- a free-standing (100) film of 6 cation layers cut from polar orthorhombic (Pca21) Hf0.5Zr0.5O2, polar axis c, Hf and Zr in alternate planes, with 2 H2O taken up on each face per 26 Å² cell: one-shot HSE06 on r2SCAN+rVV10 orbitals and geometries (remark: the same calculation in r2SCAN+rVV10 missed its lab check) surface formation energy (mean of both faces, relative to the crystal and free H2O at 0 K) 0.0 J m⁻²